According to r²SCAN+rVV10, Mo(CO)6 adsorbed on a full inhibitor layer of aniline (bound by aniline → C6H6N* + ½ H2; 2.0 per nm²) on clean W(110) (slab cell with a surface area of 1.48 nm²) has a shortest distance from the molecule's O to the surface's W of 2.20 Å, a height of the precursor's Mo above the undisturbed layer's top heavy atom of 3.0 Å and a net Bader charge of the adsorbed molecule of -0.33 e.